Formula, System, Functional, Remark, "Molecular penetration barrier of the covering layer, gas-phase reference [eV]"
SiH₃CH₃ on NbSi₂(10-12) with Si termination and an Cl precoverage of 9.1 per nm², 1.53 nm² cell, RPBE//rev-vdW-DF2, "the layer has a lower arrangement that the search missed; the search may have missed a lower arrangement of the layer; may include a further rebuilding of the surface; a rough estimate, and no saddle", 1.67
H₂* on Al/Rh-terminated RhAl(110) precovered with 13.8 H*/nm², 1.01 nm² cell, optB88-vdW//rev-vdW-DF2, "a rough estimate, and no saddle", 0.27
SiH₂Cl₂* on Co/Si-terminated CoSi(100) precovered with 8.5 Cl*/nm², 1.17 nm² cell, r²SCAN+rVV10//rev-vdW-DF2, "the slab's lower magnetic state isn't used; a rough estimate, and no saddle", 0.77
SiH₄ on Mo₃Si(110) with Si termination and an I precoverage of 5.9 per nm², 1.35 nm² cell, RPBE//rev-vdW-DF2, "a rough estimate, and no saddle", 1.93
AlH(CH3)2 adsorbed on Al-terminated γ-TiAl(110) precovered with 7.3 Br per nm², 1.37 nm² cell, optB88-vdW//rev-vdW-DF2, "the layer has a lower arrangement that the search missed; may include a further rebuilding of the surface; a rough estimate, and no saddle", 0.14
"MoF₆* on CO-precovered Mo(321), 7.2 CO nm⁻²", 1.11 nm² cell, rev-vdW-DF2, "a rough estimate, and no saddle; the path's top lies elsewhere", 0.19
TiI4 adsorbed on Al-terminated Al3Ti(110) precovered with 3.6 CH3CH(CH2)CH3 per nm², 1.4 nm² cell, rev-vdW-DF2, "a rough estimate, and no saddle; the path's top lies elsewhere", 0.96